With PBEsol (partly with r²SCAN force constants) + T-matrix and Boltzmann transport, we obtain for B replacing Ga in ZnInGaO4 (space group R3m) (BTE-RTA at 300 K, ordered configuration, neutral defect density 1 × 10^20 cm^-3) (remark: the same calculation in r2SCAN missed its lab check; the real, disordered material conducts heat much less well) a frequency below which phonons carry 50% of the heat of 1.4 THz and a phonon MFP at 50% thermal conductivity accumulation of 260 nm.
Calculations on gaseous InMe(NH2)⁺ (singlet, cation of: amido(methyl)indium) with ωB97X-D3(BJ) yield a net Hirshfeld charge on the In atom of 0.99 e, a Hirshfeld charge on the CH₃ ligand of 0.07 e and an amido ligand charge (Hirshfeld) of -0.06 e.
Calculations on the (001) surface of CuAl2 (space group I4/mcm) (outer planes as cut: Al4/Cu2/Al4/Cu2 at depths of 0.0/1.2/2.4/3.7 Å, axes: 6.0 × 6.0 × 4.9 Å) with r²SCAN+rVV10//rev-vdW-DF2 (remark: not checked against measurements; in this method the crystal is unstable against its neighbouring phases) yield a surface energy per unit area (at mid-range chemical potentials) of 1.1 J/m^2.
Calculations on an N atom (bonded to N and C, and to Ru of the surface) of intact adsorbed benzotriazole on Ru(0001)-p(2×2)-O (θ = 1/4, hcp sites) (surface coverage 0.99 nm⁻²) with PBEsol ΔSCF on r²SCAN+rVV10 geometries (remark: not checked against measurements) yield a core-level N 1s binding-energy shift (relative to N bonded to N and C in gaseous benzotriazole, after adding the adsorbate-free surface's work function) of -0.70 eV.
With HSE06, we obtain for Cd on Sn's site in free-standing monolayer 1T-SnSe2 (remark: a lower bound, as the guest's own compounds aren't counted; not checked against measurements) a formation energy E_f of the neutral defect in the Sn-rich limit, relative to hcp Cd of 1.18 eV and a formation energy E_f of the neutral defect in the Se-rich limit, relative to hcp Cd of -0.04 eV.
With RPBE//rev-vdW-DF2, we obtain for the dissociation of adsorbed Ta(NH2)Cl3 to adsorbed TaCl3 and NH2 on N-terminated ε-TaN(10-11) (remark: this method puts whole depositions too far uphill) a Δ_rE for separately adsorbed species of -0.55 eV.
Calculations on the reaction MoH(C5H5)2* + H2 → MoH2(C5H5)2* + H* (with that H on an atom that held the fragment) on amorphous SiO2 with 4.1 OH per nm², carrying the product of O-H* + MoCp2H2 → O-MoH(C5H5)2* + H2 (A = 1.45 nm², P = 10 Pa) with transition-state theory on HSE06-D3(BJ)//r²SCAN+rVV10 (remark: not checked against measurements; an approximate top, which may be no true saddle; one patch of a glass that a learned potential made; the precursor's own reaction is doubtful; the slab has a lower form) yield an activation energy of the reaction from the adsorbed state, from the local Arrhenius slope at 250 °C of 1.23 eV, a log10 of the surface reaction rate constant relative to the adsorbed state, k in s⁻¹, T = 250 °C of -0.2 and a log10 of the site-normalised forward rate (s⁻¹) at 250 °C, reverse step neglected of -7.4.
Calculations on vanadium replacing Zr in ZrO2 (space group P4_2/nmc) (optimal growth conditions for doping, V at -3.68 eV and Zr at -6.91 eV on a chemical-potential scale where the pure elements are 0) with r²SCAN with HSE06 band edges (remark: not checked against measurements) yield a formation energy at the VBM for charge state +1 of -2.33 eV, a formation energy at the VBM for charge state 0 of 0.68 eV, a formation energy at the VBM for charge state -1 of 3.80 eV, a formation energy at the VBM for charge state -2 of 8.71 eV and a defect formation energy at mid-gap of 0.53 eV.
With CCSD(T)//ωB97X-D3(BJ), we obtain for e + SbH2Br → Br + SbH2+ + 2e (dissociative ionization, gas phase) (remark: not checked against measurements) a thermodynamic threshold energy at 0 K of 11.23 eV.
Calculations on an ordered monolayer of the phosphonic acid C4H11O3P (R-PO(OH)2 → RPO3H* + H*, R = butyl, H* on a surface anion) on bare monoclinic HfO2(001) with optB88-vdW on rev-vdW-DF2 geometries (remark: this kind of calculation missed its lab check; at one density or more, includes a rearrangement of the surface; at one density or more, protons moved, so the layer isn't quite the equation's product) yield a most favorable packing density by energy per molecule (2.53 or 3.79) of 2.53 molecules/nm².
With harmonic transition-state theory on rev-vdW-DF2, we obtain for the reaction Ru(dmbd)(CO)* → Ru(dmbd)* + CO* on Al-terminated RuAl(100) (dmbd: 2,3-dimethylbutadiene) (remark: this method missed its lab check on barriers) a log10(k_f/s⁻¹) at 200 °C of -7.3, a log10(k_f/s⁻¹) at 300 °C of -3.8, a log10(k_f/s⁻¹) at 400 °C of -1.2 and a log10 of the reverse rate constant in s⁻¹ at 300 °C, per site at unit coverages of 8.5.
Calculations on Ge diffusing interstitially in w-AlN (path: the lowest for long-range travel within one plane, charge 0) with HSE06 (remark: not checked against measurements) yield a migration barrier of 1.16 eV.